compound	symmetry	experiment	theory	calculated E_gap [eV]
lithium thioantimonate(III) (Li3SbS3)	#161	-	hybrid DFT (HSE06)	3.3
Nb3S5	#1	-	DFT (PBE)	0.0
SiTeS	#24	-	hybrid DFT (HSE06)	1.9
HfSe2S	P21/m	-	hybrid DFT (HSE06)	1.1
diiron trioxide (Fe2O3)	#74	Fe2O3 (α, R-3c): band gap 2.2 eV (pure)	hybrid DFT (HSE06)	2.6
antifluorite dipotassium hexachloropalladate	-	-	HSEsol	2.4
MnBeSi	#129	-	r2SCAN+rVV10	0.0
PbCuF8	C2/m	-	DFT (r2SCAN)	0.6
KMn2P2	#62	-	DFT (r2SCAN)	0.0
scheelite-type BaMoO4	I41/a	optical gap 4.3 eV (scheelite, powder, solid-state synthesis at 900 C, crystallite size 154 nm, UV-Vis absorption)	DD-r2SCANH with spin-orbit coupling	7.0
La3RhAu4Zn	#38	-	DFT (r2SCAN)	0.0
MnCrIr2O5F3	Pca21	-	r2SCAN+U	0.0
Cs2GeBrF5	I4mm	-	hybrid DFT (HSE06)	5.5
FeVO2(OH)2	Fdd2	-	r2SCAN+U	1.2
ZrTiF6	#225	-	DFT (r2SCAN)	0.3
CrClF	#59	-	r2SCAN+rVV10	1.3